Computed values

monoclinic hafnia, substitutional yttrium on the hafnium site next to substitutional aluminum on the hafnium site, charge -2, atom: Y with 7 O at 2.16 to 2.42 Å, part of the defect / PBEsol ΔSCF on r2SCAN geometries (remark: such values missed their lab check, which had only other elements) / Y 3d core-level binding energy shift relative to substitutional Y on the Hf site in charge state -1 0.04 eV
cubic AlAs (aluminum arsenide) in F-43m, no. 216, [100] tensile test under a steady hydrostatic tensile preload of 2 GPa, otherwise free to deform, stress and strain zeroed after preloading / PBEsol / Cauchy stress at 30% tensile strain 20.6 GPa / Cauchy stress at 32.5% tensile strain 20.8 GPa / Cauchy stress at 35% tensile strain 20.4 GPa / Cauchy stress at 37.5% tensile strain 18.9 GPa
bare wurtzite ZnO(10-10), surface Zn atom (bonded to 3 O, and to C of the adsorbate; 0.2 Å above the adsorbate-free surface's top heavy atom) beside the adsorbed product of the step ZnEt2 → ZnEt* + Et*, coverage 0.75 per nm² / r2SCAN ΔSCF on r2SCAN+rVV10 geometries (remark: its lab check passed, but had no case like this; its calibration, in a metal, may not carry over; the product may have lower forms) / binding energy Eb of the zinc 2p3/2 level with respect to the vacuum level of the surface without adsorbates (calibrated to one measured line) 1025.95 eV
Ta2C in P-3m1, Ge on Ta's site / r²SCAN (remark: not checked against measurements) / solution energy of Ge relative to bulk Ge and bulk Ta 3.53 eV
bare TiN(100), N atom (in C3H8N; bonded to 2 C, and to Ti of the surface) of the adsorbed product of the step Zr(NEtMe)4 → Zr(NEtMe)3* + NEtMe*, coverage 0.86 per nm² / RPBE ΔSCF on r2SCAN+rVV10 geometries (remark: its lab check passed, but had no case like this; the product may have lower forms; the hole is probably overscreened in this small cell) / EB(N 1s) (EF = 0, calibrated to one experimental line) 397.86 eV / N 1s BE shift from the substrate signal 0.65 eV
diffusion of Si within the plane of the Σ3 (112)/[1-10] symmetric tilt GB of FCC Ir / PBEsol (remark: the same calculation in r2SCAN missed its lab check) / Q ∥ [1-10] (incl. any defect formation) 2.49 eV / Q ∥ [11-1] (incl. any defect formation) 3.00 eV
the reaction SiH2Cl2* → SiHCl2* + H* on Ru/Si-terminated CsCl-type RuSi(110) precovered with 14.4 Si per nm², 0.97 nm² cell / harmonic transition-state theory on RPBE//rev-vdW-DF2 (remark: the surface itself rearranges) / log10 of the reverse rate constant in s⁻¹ at 300 °C, per site at unit coverages 2.6
4H-silicon carbide, substitutional fluorine on the carbon site next to a carbon-on-silicon antisite defect, 4H structure, charge state -3, at the silicon site coordinated by 4 carbon atoms at 1.89 to 1.90 Å / r²SCAN (remark: such values missed their lab check) / C 1s XPS binding energy shift from the pristine host (initial-state approximation, one atom 1.4 Å away from the defect center) 0.21 eV / C 1s XPS binding energy shift from the pristine host (initial-state approximation, one atom 2.4 Å away from the defect center) -3.08 eV / C 1s binding-energy shift from the defect-free crystal in the initial-state approximation (average of 2 atoms 2.5 Å from the defect center) -3.04 eV / Si 2p binding-energy shift from the defect-free crystal in the initial-state approximation (average of 3 atoms 2.6 Å from the defect center) -1.10 eV / Si 2p XPS binding energy shift from the pristine host (initial-state approximation, one atom 3.0 Å away from the defect center) -1.47 eV / Si 2p binding-energy shift from the defect-free crystal in the initial-state approximation (average of 3 atoms 3.1 Å from the defect center) -1.52 eV
amorphous In-Ga-Zn oxide (In:Ga:Zn = 1:3:6), Zn atom (bonded to 4 O; 3.72 Å from the defect) at an O vacancy holding two H (charge 0; as two H on metals; the missing O was bonded to 3 In and 1 Zn; nearest metals Zn at 2.3 Å, In at 2.3 Å, In at 2.4 Å, In at 2.5 Å and In at 3.0 Å) / r²SCAN (remark: not checked against measurements; a learned potential made the glass; with the core hole its sign may differ) / initial-state chemical shift of the Zn 1s binding energy from its mean in the defect-free film -0.38 eV / ΔEB(Zn 1s, initial state) with respect to the same site in the defect-free cell -0.08 eV
reaction SiF(SiH3)3 + NH2OH → SiF(ONH2)(SiH3)2 + SiH4 in aqueous solution, in pure water, 1 M undissociated molecules, continuum solvation only / LC-ωPBE-D3(BJ)/SMD//B3LYP-D4 (remark: checked against only a few measurements) / Gibbs free energy of reaction at 25 °C -76.1 kJ mol⁻¹
amorphous In-Ga-Zn oxide (In:Ga:Zn = 1:2:1), 13 non-hydroxyl O atoms (those within 4 Å of the defect) at interstitial H (charge +1; as a hydroxyl; nearest metals Ga at 2.4 Å, Ga at 2.4 Å, Zn at 2.6 Å, Zn at 2.7 Å and In at 2.8 Å) / r²SCAN (remark: not checked against measurements; a learned potential made the glass; without the cell's charged background, about 0.2 eV higher per unit of positive charge) / average defect-induced change in the initial-state O 1s binding energy of the same atoms 0.12 eV
the reaction Hf(N(CH3)2)CpN* → HfCpN* + N(CH3)2* on Hf/N-terminated HfN(100) / harmonic transition-state theory on r2SCAN+rVV10//rev-vdW-DF2 (remark: the same calculation in rev-vdW-DF2 missed its lab check on barriers) / log10 of the forward rate coefficient in s⁻¹ at 200 °C -0.8 / log10 of the forward rate coefficient in s⁻¹ at 300 °C 1.6 / log10 of the forward rate coefficient in s⁻¹ at 400 °C 3.4 / log10 of the reverse rate constant in s⁻¹ at 300 °C, per site at unit coverages 7.3
HfZrO4 (HZO) in Pc, no. 7, substitutional rhodium on the hafnium site, polar orthorhombic phase, Hf and Zr in alternate (001) planes, charge 0, spin 1/2, about C1 symmetry, nucleus: Zr with 7 O at 2.08 to 2.30 Å, 3.65 Å from the atom with the most spin / HSE06 (remark: hardly checked against measurements for such a metal; the isotropic part is numerically unsure by about 3 MHz; the isotropic part lacks core polarization) / isotropic ⁹¹Zr HFCC -6.74 MHz
a-Ga-Zn-O (cation ratio Ga:Zn = 1:1), O atom (bonded to 3 Ga and 1 Zn; 3.30 Å from the defect) at interstitial H (charge -1; as a hydroxyl; nearest metals Ga at 2.4 Å, Zn at 2.5 Å, Zn at 2.5 Å, Ga at 2.8 Å and Ga at 3.0 Å) / r²SCAN (remark: such values missed their lab check; a learned potential made the glass; metals trap two of the electrons; the sign means little, as η is near 1) / NQCC C_Q for ¹⁷O 2.31 MHz / η (EFG) 0.97
bare CoSi2(111), ending in a Si-Co-Si trilayer, ordered monolayer of the amine C6H7N (R-NH2 → RNH2*, R = phenyl) / BEEF-vdW on rev-vdW-DF2 geometries (remark: this kind of calculation missed its lab check; at one density or more, not every molecule is bonded to the surface) / packing density with the lower energy per molecule (3.28 vs. 4.1) 3.28 molecules/nm²
α-cristobalite SiO2(101) with 4.9 single silanols per nm², band of the Si-O stretch of OH bonded to Hf and Si (one mode per cell) at the reacting site after the step O-HfBr3* + NH3 → O-HfBr2(NH2)* + HBr (earlier: HfBr4 binds at O-H and loses Br as HBr), 1.6 nm² cell / PBEsol (remark: another conformer than in r2SCAN+rVV10; the product may have lower forms) / d_avg of the bonds involved in the stretching mode 1.682 Å
θ-Al2O3 in C2/m, Mg on Al's site, on the Al site with 6 O neighbours at a mean 1.93 Å, net spin 1 μB at charge 0 and 0 μB at charge -1 / HISS (remark: such values missed their lab check) / vertical photoluminescence energy for electron capture at charge 0 5.05 eV / vertical photoionisation energy for hole release from charge state 0 2.79 eV
cubic MgO (magnesium oxide) in Fm-3m, no. 225, substitutional rhenium on the magnesium site, charge -1, defect conc. 1E20 cm-3, w/o free-carrier scattering / HSE06 (partly with r2SCAN force constants) + T-matrix and Boltzmann transport (remark: the same calculation in r2SCAN missed its lab check on dopants that give free carriers; the defect's scattering is probably a little low) / average rate of phonon scattering by defects at 2 THz from bond-stiffness changes alone 0.85 ns⁻¹ / average rate of phonon scattering by defects at 3 THz from bond-stiffness changes alone 4.9 ns⁻¹ / average rate of phonon scattering by defects at 4 THz from bond-stiffness changes alone 18 ns⁻¹ / average rate of phonon scattering by defects at 6 THz from bond-stiffness changes alone 110 ns⁻¹ / average rate of phonon scattering by defects at 8 THz from bond-stiffness changes alone 110 ns⁻¹ / average rate of phonon scattering by defects at 12 THz from bond-stiffness changes alone 150 ns⁻¹
gaseous FeCpH(CO), name: carbonyl(cyclopentadienyl)hydridoiron / binary-encounter-Bethe (BEB) theory on G0W0 levels//ωB97X-D3(BJ) (remark: not checked against measurements) / σ_max (total electron-impact ionization) 19.0 Å² / electron kinetic energy at the ionisation cross-section peak (E_peak) 82 eV
protolysis reaction IrF6(g) + (CH3)2NNH2(g) → Ir(CH3N(CH3)NH)F5(g) + HF(g) / PBE0-D3(BJ)//ωB97X-D3(BJ) (remark: the same calculation in ωB97M-V missed its lab check on activation energies; strong spin-orbit coupling is left out) / ΔH‡(298 K) relative to separated reactants on the doublet surface 15.0 kJ mol⁻¹
hexagonal TaSi2 (tantalum disilicide) in P6_222, no. 180, suspended 0.47 nm diameter [0001]-oriented nanowire, Ta3Si5 per period, 8 atoms in total / r²SCAN (remark: this method missed its lab check on elements' work functions) / electron work function 4.53 eV
Si-N cleavage reaction in the SiN_x wet etch by aqueous H3PO4 (model cluster SiF3-N(SiH3)2), with 6 extra explicit water molecules and 1 M etchant, via an associative route / ωB97M-V/SMD//B3LYP-D4 (remark: this method missed its lab check) / Gibbs free energy of association of the separated reactants into the reactant complex at 25 °C 25.4 kJ mol⁻¹ / G(TS1) − G(separated reactants) for Si–O bond formation with H transfer at 25 °C 30.3 kJ mol⁻¹ / relative Gibbs energy of intermediate 1 (adduct, 25 °C, separated reactants = 0) 4.0 kJ mol⁻¹ / Gibbs free energy of the second transition state (H transfer) relative to the separated reactants at 25 °C 36.7 kJ mol⁻¹ / relative free energy at 25 °C of the adduct formed as the second intermediate, with the sum of the isolated reactants set to zero 11.6 kJ mol⁻¹ / ΔG(separated reactants → Si-N cleavage TS3) at 25 °C 31.3 kJ mol⁻¹
missing O atom near the interface of a HfSiO4 film on Si(001), in a-HfSiO4 at a distance of 4.0 Å from interface 1, where the upper Si(001) surface meets HfSiO4, position coordinated to 2 Hf and 1 Si / r²SCAN (remark: one site in one model; shallow levels aren't counted; includes a wider rearrangement of the stack; a nearby site is lower; a lower state of another sort isn't counted; the defect moves or rebonds away from this site; a lower structure may be missing) / preferred charge state for a Fermi level at the Si valence-band edge 2 e / equilibrium defect charge for the Fermi level at EC of Si 0.00 e
tetragonal Ta4N5 in I4/m, no. 87, neutral vacant tantalum site, reference state for the removed atom: pure Ta / r2SCAN+rVV10 on rescaled r2SCAN geometries (remark: not checked against measurements) / ΔEf 2.1 eV
[La(C5H7O2)(OH)(H2O)4]⁺ cation in water, distorted pentagonal bipyramidal, singlet, ligand bound by 2 carbonyl O; ligand, in any protonation state: acetylacetonate / B3LYP-D4/C-PCM with no outer waters / oxygen–hydrogen bond length for the most positive hydrogen 0.970 Å / zero-point energy 561.2 kJ mol⁻¹ / coordination number of lanthanum 7
wurtzite aluminum nitride, vacant aluminum site next to substitutional gallium on the aluminum site, spin state with total moment 1 μB for defect charge -2 and 0 μB for defect charge -3, metastable form of the defect at charge -2 / HISS (remark: from an extrapolated curve; such barriers missed their lab check, and real ones can be far lower) / Eb,p (classical, CC diagram, q = -3 before capture) 2.12 eV
the reaction Al(CH3O)(CH3)2* → Al(CH3O)(CH3)* + CH3* on Al-terminated D023-ZrAl3(110) / optB88-vdW//rev-vdW-DF2 (remark: this method puts whole depositions too far uphill) / reaction energy relative to isolated adsorbed species, without coadsorbate interactions -0.10 eV
bixbyite yttria, interstitial hydrogen next to substitutional nitrogen on the oxygen site, charge +1, spin 1/2, about C1 symmetry, nucleus: N with 1 H at 1.04 Å and 4 Y at 2.40 to 2.60 Å, part of the defect and with the most spin / HSE06 (remark: this charge is never the stable one) / ¹⁴N Fermi contact hyperfine constant 20.3 MHz / dipolar hyperfine coupling T of ¹⁴N (A∥ = A_iso + 2T) 36.6 MHz / spin density integrated over the atom's Voronoi cell 0.734 electrons / spin-up minus spin-down s occupation in the atom's PAW sphere 0.017 electrons / p contribution to the site's PAW-sphere spin magnetisation 0.506 electrons
InGaZnO4 (amorphous), Ga atom (bonded to 3 O and 1 H; to 4 O without the defect; 1.44 Å from the defect) at an O vacancy with one H 2.4 Å away (charge -1; as H on metal; the missing O was bonded to 3 In and 1 Ga; the metals nearest to the vacant site are Ga at 1.4 Å, In at 1.9 Å, In at 2.1 Å, In at 2.5 Å and Ga at 3.4 Å) / r²SCAN (remark: not checked against measurements; a learned potential made the glass; it may ionize in a larger cell; metals trap two of the electrons, and in HSE06 such forms are almost never as stable as charge +1; without the cell's charged background, about 0.2 eV higher per unit of positive charge; with the core hole its sign may differ) / initial-state chemical shift of the Ga 1s binding energy from its mean in the defect-free film 0.31 eV / ΔEB(Ga 1s, initial state) with respect to the same site in the defect-free cell -0.01 eV
reaction Ni(Me-amd)2* → Ni(CH3NC(CH3)NCH2)(Me-amd)* + H* on Al/Ni-terminated NiAl(110) precovered with 11.0 H per nm², 1.64 nm² cell, Me-amd: N,N'-dimethylacetamidinate / harmonic transition-state theory on RPBE//rev-vdW-DF2 (remark: may be too fast, as any rise to the separated fragments isn't counted) / log10 of the forward rate coefficient in s⁻¹ at 200 °C -7.7 / log10 of the forward rate coefficient in s⁻¹ at 300 °C -4.2 / log10 of the forward rate coefficient in s⁻¹ at 400 °C -1.7 / log10 of the reactive sticking coefficient at 300 °C, neglecting site blocking by the layer -21.9
amorphous InGaZn4O7 with an amorphous HfO2 overlayer, Hf atom (bonded to 6 O at 2.02 to 2.35 Å and 1 F at 2.17 Å; bonded to the added F; 2.9 Å into the amorphous HfO2 from the interface) at an O vacancy with added F (charge +1; 1.8 Å into the amorphous HfO2 from the interface) in a stack / HSE06 (remark: one small model of the interface) / IAO-derived net atomic charge q(Hf) in the ground state 1.55 e
amorphous Ga-Zn oxide (Ga:Zn = 5:1), Zn atom (bonded to 4 O; 3.74 Å from the defect) at an O vacancy (charge +2; the missing O was bonded to 2 Ga and 1 Zn; nearest metals Ga at 1.8 Å, Zn at 2.4 Å, Ga at 2.5 Å, Ga at 3.2 Å and Ga at 3.5 Å) / LAK on r2SCAN geometries (remark: such values missed their lab check; a learned potential made the glass) / QCC C_Q for Zn-67 14.9 MHz